Simulation summary

## monolayer SnSSe on monolayer SnSe$_2$, Se-Sn-S from the bottom, in AbC CbA stacking, bottom-up stacking notation, uppercase anions, strained into a commensurate 1×1 cell
HSE06-D3(BJ) on r2SCAN+rVV10 geometries results
remark: not checked against measurements; sensitive to the layer spacing, which this method didn't relax
total energy minus that of the AbC AcB-stacked structure: 138.36 meV per unit cell

## PtSSe/PtSe$_2$ heterobilayer (PtSSe on top, ordered S-Pt-Se from the bottom) at the midpoint between the AbC AcB and AbC BaC stackings, bottom-up stacking notation, uppercase anions, strained into a commensurate 1×1 cell
optB86b-vdW results
remark: not checked against measurements; sensitive to the choice of valence shells
total energy minus that of the AbC AcB-stacked structure: 23.08 meV per unit cell
spacing of the atomic planes bounding the van der Waals gap: 2.896 Å

## HfSSe/HfS$_2$ heterobilayer (HfSSe on top, S-Hf-Se from the bottom) with the top layer slid 7/12 of the long cell diagonal from AbC CbA stacking, sites lettered from the bottom, anions upper-case, strained to a shared lattice, AbC AcB at 1/3
r2SCAN+rVV10 results
remark: not checked against measurements
total energy minus that of the AbC AcB-stacked structure: 5.94 meV per unit cell
spacing of the atomic planes bounding the van der Waals gap: 3.135 Å
ΔV (top vacuum − bottom vacuum): -51.1 mV

## antiparallel bilayer of MgBr2 on HfSe2 with its upper layer shifted 5/12 of the cell's long diagonal from AbC CbA stacking, sites lettered from the bottom, anions upper-case, strained to a shared lattice, AbC AcB at 1/3
r2SCAN+rVV10 results
remark: not checked against measurements
total energy minus that of the AbC AcB-stacked structure: 7.79 meV per unit cell
spacing of the atomic planes bounding the van der Waals gap: 3.314 Å
ΔV (top vacuum − bottom vacuum): 104.2 mV

## antiparallel bilayer of CdI2-type CaCl2 in AbC CbA stacking, stacking written from the bottom layer up, anion sites capitalized
r2SCAN+rVV10 results
remark: not checked against measurements
total energy minus that of the AbC AcB-stacked structure: 65.48 meV per unit cell
spacing of the atomic planes bounding the van der Waals gap: 3.717 Å

## a bilayer of BiTeI (I-Bi-Te from the bottom) on BiTeI (Te-Bi-I from the bottom) in AbC CbA stacking, sites lettered from the bottom, anions in capitals
rev-vdW-DF2 results
remark: not checked against measurements; sensitive to the choice of valence shells
total energy minus that of the AbC AcB-stacked structure: 79.03 meV per unit cell
spacing of the atomic planes bounding the van der Waals gap: 3.986 Å

## bilayer of PtSSe (Se-Pt-S from the bottom) on PtSSe (S-Pt-Se from the bottom) with its upper layer shifted 5/12 of the cell's long diagonal from AbC CbA stacking, sites lettered from the bottom, anions in capitals, AbC AcB is at 1/3
r2SCAN+rVV10 results
remark: not checked against measurements
total energy minus that of the AbC AcB-stacked structure: 11.83 meV per unit cell
spacing of the atomic planes bounding the van der Waals gap: 3.173 Å
ΔV (top vacuum − bottom vacuum): 47.9 mV

## HfSSe/ZrS$_2$ heterobilayer (HfSSe on top, S-Hf-Se from the bottom) with the top layer slid 7/12 of the long cell diagonal from AbC CbA stacking, sites lettered from the bottom, anions upper-case, strained to a shared lattice, AbC AcB at 1/3
r2SCAN+rVV10 results
remark: not checked against measurements
total energy minus that of the AbC AcB-stacked structure: 7.71 meV per unit cell
spacing of the atomic planes bounding the van der Waals gap: 3.126 Å
ΔV (top vacuum − bottom vacuum): -44.3 mV

## antiparallel bilayer of CdI2-type ZnBr2 on ZrS2 midway between AbC AcB and AbC BaC stacking, bottom-up stacking notation, uppercase anions, strained into a commensurate 1×1 cell
HSE06-D3(BJ) on r2SCAN+rVV10 geometries results
remark: not checked against measurements; sensitive to the layer spacing, which this method didn't relax
total energy minus that of the AbC AcB-stacked structure: 21.65 meV per unit cell

## AbC BaC structure of the antiparallel (AP) bilayer with MgCl$_2$ above SnS$_2$, bottom-up stacking notation, uppercase anions, strained into a commensurate 1×1 cell
HSE06-D3(BJ) on r2SCAN+rVV10 geometries results
remark: not checked against measurements; sensitive to the layer spacing, which this method didn't relax
total energy minus that of the AbC AcB-stacked structure: 0.65 meV per unit cell

## a bilayer of HfSSe (S-Hf-Se from the bottom) on SnS2 in AbC CbA stacking, sites lettered from the bottom, anions in capitals, strained to a common lattice
DFT (LDA) results
remark: not checked against measurements
total energy minus that of the AbC AcB-stacked structure: 50.73 meV per unit cell
spacing of the atomic planes bounding the van der Waals gap: 3.484 Å
ΔV (top vacuum − bottom vacuum): -127.7 mV

## bilayer of BiTeCl (Cl-Bi-Te from the bottom) on BiTeCl (Te-Bi-Cl from the bottom) in AbC CbA stacking, stacking written from the bottom layer up, anion sites capitalized
rev-vdW-DF2 results
remark: not checked against measurements; sensitive to the choice of valence shells
total energy minus that of the AbC AcB-stacked structure: 90.55 meV per unit cell
spacing of the atomic planes bounding the van der Waals gap: 3.575 Å

## stack of two oppositely oriented MgBr$_2$ monolayers halfway between the AbC AcB and AbC BaC arrangements, stacking written from the bottom layer up, anion sites capitalized
r2SCAN+rVV10 results
remark: not checked against measurements
total energy minus that of the AbC AcB-stacked structure: 10.78 meV per unit cell
spacing of the atomic planes bounding the van der Waals gap: 3.412 Å

## antiparallel bilayer of MgCl$_2$ on PtSe$_2$ with AbC CbA stacking, bottom-up stacking notation, uppercase anions, strained into a commensurate 1×1 cell
optB86b-vdW results
remark: not checked against measurements; sensitive to the choice of valence shells
total energy minus that of the AbC AcB-stacked structure: 55.82 meV per unit cell
spacing of the atomic planes bounding the van der Waals gap: 3.734 Å

## a bilayer of ZrSSe (Se-Zr-S from the bottom) on SnSe2 in AbC CbA stacking, sites lettered from the bottom, anions in capitals, strained to a common lattice
optB86b-vdW results
remark: not checked against measurements; sensitive to the choice of valence shells
total energy minus that of the AbC AcB-stacked structure: 67.16 meV per unit cell
spacing of the atomic planes bounding the van der Waals gap: 3.625 Å

## antiparallel bilayer of CdI2-type ZnBr2 on SnSe2 with its upper layer shifted 1/6 of the cell's long diagonal from AbC CbA stacking, sites lettered from the bottom, anions upper-case, strained to a shared lattice, AbC AcB at 1/3
r2SCAN+rVV10 results
remark: not checked against measurements
total energy minus that of the AbC AcB-stacked structure: 39.42 meV per unit cell
spacing of the atomic planes bounding the van der Waals gap: 3.617 Å
ΔV (top vacuum − bottom vacuum): 62.2 mV

## AbC BaC structure of the antiparallel (AP) bilayer with CdCl$_2$ above ZrSe$_2$, bottom-up stacking notation, uppercase anions, strained into a commensurate 1×1 cell
DFT (LDA) results
remark: not checked against measurements
total energy minus that of the AbC AcB-stacked structure: 13.76 meV per unit cell
spacing of the atomic planes bounding the van der Waals gap: 2.978 Å
ΔV (top vacuum − bottom vacuum): 42.3 mV
in-plane rigid-layer mode frequency: 12.6 cm^-1
wavenumber of the rigid-layer breathing mode: 31.7 cm^-1

## bilayer of ZrSSe (S-Zr-Se from the bottom) in AbC BaC stacking, stacking written from the bottom layer up, anion sites capitalized
DFT (LDA) results
remark: not checked against measurements
total energy minus that of the AbC AcB-stacked structure: -5.25 meV per unit cell
spacing of the atomic planes bounding the van der Waals gap: 2.899 Å
ΔV (top vacuum − bottom vacuum): -186.9 mV
in-plane rigid-layer mode frequency: 14.8 cm^-1
wavenumber of the rigid-layer breathing mode: 38.1 cm^-1

## ZrS$_2$ under PtSSe (Se-Pt-S from the bottom), AbC BaC-stacked bilayer, bottom-up stacking notation, uppercase anions, strained into a commensurate 1×1 cell
r2SCAN+rVV10 results
remark: not checked against measurements
total energy minus that of the AbC AcB-stacked structure: 17.33 meV per unit cell
spacing of the atomic planes bounding the van der Waals gap: 3.151 Å
ΔV (top vacuum − bottom vacuum): -795.5 mV
in-plane rigid-layer mode frequency: 13.0 cm^-1
wavenumber of the rigid-layer breathing mode: 31.0 cm^-1
net electron gain of the top layer from the bottom layer: 1.34 ×10¹² cm⁻²

## AbC BaC structure of the antiparallel (AP) bilayer with MgCl$_2$ above PtS$_2$, bottom-up stacking notation, uppercase anions, strained into a commensurate 1×1 cell
rev-vdW-DF2 results
remark: not checked against measurements
total energy minus that of the AbC AcB-stacked structure: 1.69 meV per unit cell
spacing of the atomic planes bounding the van der Waals gap: 3.091 Å
ΔV (top vacuum − bottom vacuum): 160.2 mV
in-plane rigid-layer mode frequency: 17.9 cm^-1
wavenumber of the rigid-layer breathing mode: 36.8 cm^-1